Computed values

Crystal	Symmetry	System	Functional	Remark	Result
MoN	Pnma	Li on Mo's site, rich limits set by the pure elements or spontaneous vacancies, ignoring other compounds	RPBE on r2SCAN geometries	not checked against measurements; the perfect host can distort, which makes this less sure	solution energy (Mo-rich, Li from bulk Li) -0.98 eV; solution energy (N-rich, Li from bulk Li) -1.42 eV
amorphous-phase SnO2	-	one Ne atom, at one cell's lowest site, centred 1.49 Å from the nearest atom of the undisturbed glass, closest contact Ne to O 2.38 Å	r2SCAN on r2SCAN+rVV10 geometries	not checked against measurements; a learned potential made the glass; bonds of the glass change	solution energy (from the free gas, negative if bound) 0.68 eV
pentatitanium trisilicide	No. 193	Ge_Si defect, rich limits set by the pure elements or spontaneous vacancies, ignoring other compounds	PBEsol on r2SCAN geometries	not checked against measurements	solution energy (Ti-rich, Ge from bulk Ge) -2.07 eV; solution energy (Si-rich, Ge from bulk Ge) 0.17 eV
iridium oxide	No. 136	Sn_O defect, rich limits set by the pure elements or spontaneous vacancies, ignoring other compounds	optB86b-vdW on r2SCAN geometries	not checked against measurements	solution energy (Ir-rich, Sn from bulk Sn) 5.11 eV; solution energy (O-rich, Sn from bulk Sn) 6.53 eV